Computed values

thermal ALD of Ru on Ru(10-11) from Ru(acac)3, then O3, then H2, doses: 10 Pa for 2 s then 100 Pa for 10 s then 100 Pa for 10 s, with 5 s purges, acac: acetylacetonate by a mean-field microkinetic model on RPBE//rev-vdW-DF2 (worse than guessing on published processes) (remark: this model missed its lab check; the precursor already loosens a ligand as it lands; the model has no sink for the precursor's carbon, so any that stays limits growth; no sign that the precursor is stable; saturation is unsure, as dense layers rebuild the surface) -> ALD window upper limit (scan range 50–400 °C) 150 °C